α-aluminum(III) oxide, Zn–Mg complex (Zn_Al–Mg_Al), charge +1, spin 3/2, about C1 symmetry, nucleus: Mg with 6 O at 1.93 to 2.33 Å, part of the defect, 2.33 Å from the atom with the most spin
functional: r2SCAN on HSE06 geometries
remark: the isotropic part lacks core polarization
isotropic ²⁵Mg hyperfine coupling a: 0.95 MHz
axial ²⁵Mg hyperfine coupling b (A∥ = a + 2b): -0.21 MHz

magnesium monoxide, Na–Na complex (Na_Mg–Na_Mg), charge -1, spin 1/2, about C2v symmetry, nucleus: Mg with 6 O at 2.07 to 2.19 Å, 4.49 Å from the atom with the most spin, mean of 2 alike
functional: PBEsol on HSE06 geometries
remark: HSE06, which gave the structure, may spread the hole too far; the isotropic part lacks core polarization
isotropic ²⁵Mg hyperfine coupling a: 0.72 MHz
axial ²⁵Mg hyperfine coupling b (A∥ = a + 2b): -0.16 MHz

aluminium nitride, O–Mg complex (O_N–Mg_Al), charge +1, spin 1/2, about Cs symmetry, nucleus: Mg with 3 N at 1.98 to 2.21 Å and 1 O at 2.02 Å, part of the defect, 2.21 Å from the atom with the most spin
functional: r2SCAN on HSE06 geometries
remark: the isotropic part lacks core polarization
isotropic ²⁵Mg hyperfine coupling a: 7.37 MHz
axial ²⁵Mg hyperfine coupling b (A∥ = a + 2b): -1.65 MHz